[revTPSS] Sr2BN2I in R-3m, rhombohedral: theoretical E_g^dir = 3.031 eV